First-principles data

With DFT (r2SCAN), we obtain for Hf₄Zn₃In (Pmmm) a resistivity times mean free path along worst axis of 21.2 ×10⁻¹⁶ Ω m². Calculations on LaIr₂Ga₃ (Cmcm) with DFT (r2SCAN) yield a resistivity times mean free path along worst axis of 20.7 ×10⁻¹⁶ Ω m². Calculations on Ni₂PTe₂ (P6₃/mmc) with r2SCAN+rVV10 yield a resistivity times mean free path along worst axis of 139 ×10⁻¹⁶ Ω m². Calculations on Fe₅Ni₆Rh (Cmmm) with DFT (r2SCAN) yield a resistivity times mean free path along worst axis of 10.3 ×10⁻¹⁶ Ω m² and a spin polarisation of current of 56 %. With DFT (r2SCAN), we obtain for GdPdAl (P6̄2m) a resistivity times mean free path along worst axis of 27.7 ×10⁻¹⁶ Ω m² and a spin polarisation of current of 8 %. Calculations on Zr5FeBi2 (Pbam) with DFT (r2SCAN) yield a resistivity times mean free path along worst axis of 36.5 ×10⁻¹⁶ Ω m² and a spin polarisation of current of 27 %. Calculations on La2RhIrAl4 (Amm2) with DFT (r2SCAN) yield a resistivity times mean free path along worst axis of 18.2 ×10⁻¹⁶ Ω m². Calculations on Nb₂V₃P₂ (C2/m) with DFT (r2SCAN) yield a resistivity times mean free path along worst axis of 15.2 ×10⁻¹⁶ Ω m². With DFT (r2SCAN), we obtain for Rh₅Zn₃ (Cmmm) a resistivity times mean free path along worst axis of 13.7 ×10⁻¹⁶ Ω m². With DFT (r2SCAN), we obtain for Y2ZrIr4Ge3 (P-4m2) a resistivity times mean free path along worst axis of 36.0 ×10⁻¹⁶ Ω m². With DFT (r2SCAN), we obtain for La₂MgPd₃Sn₄ (P4̄m2) a resistivity times mean free path along worst axis of 31.5 ×10⁻¹⁶ Ω m². With DFT (r2SCAN), we obtain for MnFeCoGa (Pmmm) a resistivity times mean free path along worst axis of 16.0 ×10⁻¹⁶ Ω m² and a spin polarisation of current of 18 %. With DFT (r2SCAN), we obtain for Mn₂Pd₃Ga (Cmmm) a resistivity times mean free path along worst axis of 32.9 ×10⁻¹⁶ Ω m². With DFT (r2SCAN), we obtain for Sc₄Pt₃In (P4/mmm) a resistivity times mean free path along worst axis of 13.4 ×10⁻¹⁶ Ω m². Calculations on WRhIr₄ (Cmmm) with DFT (r2SCAN) yield a resistivity times mean free path along worst axis of 13.8 ×10⁻¹⁶ Ω m². Calculations on Cu₂In₂Sn (C2/c) with DFT (r2SCAN) yield a resistivity times mean free path along worst axis of 17.9 ×10⁻¹⁶ Ω m². With r2SCAN+rVV10, we obtain for Ag₄Br₂Cl₅ (P1̄) a resistivity times mean free path along worst axis of 202 ×10⁻¹⁶ Ω m². With DFT (r2SCAN), we obtain for Zr2Pt2Al (P4/mbm) a resistivity times mean free path along worst axis of 24.1 ×10⁻¹⁶ Ω m². With r2SCAN+rVV10, we obtain for Ba₄SrLa₃Te₈ (R3̄m) a resistivity times mean free path along worst axis of 30.8 ×10⁻¹⁶ Ω m². Calculations on V₄AuC₂As (P6̄m2) with DFT (r2SCAN) yield a resistivity times mean free path along worst axis of 18.3 ×10⁻¹⁶ Ω m² and a spin polarisation of current of -1 %. Calculations on YNi₂Sb (P6₃/mmc) with DFT (r2SCAN) yield a resistivity times mean free path along worst axis of 27.2 ×10⁻¹⁶ Ω m² and a spin polarisation of current of 28 %. With DFT (r2SCAN), we obtain for Sr2IrPd3Sb4 (P-4m2) a resistivity times mean free path along worst axis of 100 ×10⁻¹⁶ Ω m². With DFT (r2SCAN), we obtain for Ca₄PtAg (P4/mmm) a resistivity times mean free path along worst axis of 24.4 ×10⁻¹⁶ Ω m². Calculations on Sc₆MgPd₅ (Immm) with DFT (r2SCAN) yield a resistivity times mean free path along worst axis of 18.6 ×10⁻¹⁶ Ω m².